Compound & System & Functional & Minimum nonbonded F(ads)···Zn(surf) distance [Å] \\
\hline
octafluorocyclobutane adsorbed on hydroxylated wurtzite ZnO(10-10), with 3.0 terminal OH, 3.0 bridging OH and 3.0 H2O per nm² & molecular adsorbate, areal density 0.75 nm⁻² & r2SCAN+rVV10 & 3.11 \\